Calculated properties

Formula & Symmetry & System & Theory & Remark & Result \\
\hline
YSc2AlC & P4/mmm, no. 123 & - & optB88-vdW & doubtful: the average over energy may be far from the value at the Fermi level itself, and can even change the other way & DOS within ~0.4 eV of E_F 0.432 states/eV per atom \\
TaPt2Ni & Pmmn, no. 59 & - & r2SCAN+rVV10 & - & average volume per atom 14.3 Å^3/atom \\
Sr5Cu3 & Fmmm, no. 69 & - & SOGGA11 & - & DOS within ~0.4 eV of E_F 0.753 states/eV per atom \\
ScHf3Al8 & P3m1, no. 156 & substitutional tin impurity at the aluminum site (site 3 of 4), 1 of 24 replaced & r2SCAN & - & DOS within ~0.4 eV of E_F 0.364 states/eV per atom \\
YAlCO & R-3m, no. 166 & - & HSE06 & - & calculated maximum bandgap in the neighbourhood of the Fermi energy 1.291 eV; calculated E_LUMO − E_HOMO 1.291 eV \\
Ti2Ru4PtAl3(11-20) & R3m, no. 160 & 6.4 Å thick & HSE06 & - & calculated bandgap energy 0.00 eV \\
Y4AlSe2 & P2_1/m, no. 11 & - & MVS & - & DOS within ~0.4 eV of E_F 0.606 states/eV per atom \\
Y4HfRh5 & P4/mmm, no. 123 & - & MACE-MPA-0 (machine-learned potential) & - & shear modulus (VRH average) 38.82 GPa; VRH Young's modulus 104.6 GPa; c11 166.5 GPa; c12 89.05 GPa; c13 84.90 GPa; c33 178.6 GPa \\
PdNiGe & P4/nmm, no. 129 & neutral nitrogen interstitial, periodic cell with 24 atoms & r2SCAN & - & maximum host-atom displacement 0.916 Å \\
Pt4PdZn5 & P4/mmm & (101) surface, 11.2 Å film & r2SCAN & - & average nearest-neighbour interatomic distance 2.592 Å; slab thickness between the outermost nuclei 10.60 Å; min. internuclear distance 2.535 Å \\
NbWTe4 & - & sheet & PBEsol & doubtful: the cell and its end members may not have kept one structure & E_mix (reference: WTe2 and NbTe2 sheets of the same type) 4.335 meV per atom \\
Ta2Nb2CrN5 & I4mm, no. 107 & - & PBEsol & not the ground state & E_f -1.01 eV per atom \\